Computed values

Fe4In2NaO12Sb (#14); r²SCAN+U; net spin moment 0.00 μ_B/atom
AlAsIn2P2 (#186); r²SCAN+rVV10; net spin moment 0.00 μ_B/atom
SiTa (#187); r2SCAN; net spin moment 0.00 μ_B/atom
Mg4Te3S (Amm2); r²SCAN+rVV10; net spin moment 0.00 μ_B/atom
TiGeNbTe4 (P-1); r²SCAN+rVV10 (remark: the magnetic order is undecided); net spin moment 0.06 μ_B/atom
ordered Ba0.4Sr0.6O (#63); r2SCAN; net spin moment 0.00 μ_B/atom
B2FeNb (#62); PBEsol; net spin moment 0.00 μ_B/atom
Cu4OSe (#36); r²SCAN+rVV10; net spin moment 0.00 μ_B/atom
BeC2Sc2 (#139); r²SCAN+rVV10; net spin moment 0.00 μ_B/atom
BaCr2O6Ru (#63); r²SCAN+U (remark: the magnetic order is undecided); net spin moment 0.40 μ_B/atom
FeAgAl2 (Fm-3m); r2SCAN; net spin moment 0.00 μ_B/atom
Ti2W2PtC3 (P63/mmc); PBEsol; net spin moment 0.00 μ_B/atom
BiCuNi2O6 (#65); HSE06+D3; net spin moment 0.00 μ_B/atom
Sn5SrZn (#9); r2SCAN; net spin moment 0.00 μ_B/atom
InSb3SnZn (#156); r2SCAN; net spin moment 0.00 μ_B/atom
Mg2MnSnO6 (R-3); r²SCAN+U+rVV10 (remark: the magnetic order is undecided); net spin moment 0.30 μ_B/atom
RuO3 (Cmcm); r²SCAN+rVV10; net spin moment 0.00 μ_B/atom
InSiS (R-3m); r²SCAN+rVV10; net spin moment 0.00 μ_B/atom
CoHf2Mn3 (#194); r2SCAN (remark: the magnetic order is undecided); net spin moment 1.37 μ_B/atom
PdSiV (#62); r2SCAN; net spin moment 0.00 μ_B/atom
O6ScSi2 (#2); r2SCAN; net spin moment 0.00 μ_B/atom
HfMg2V (#129); r2SCAN; net spin moment 0.00 μ_B/atom
boron trioxide (#60); r2SCAN; net spin moment 0.00 μ_B/atom
potassium permanganate (#52); HSE06; net spin moment 0.00 μ_B/atom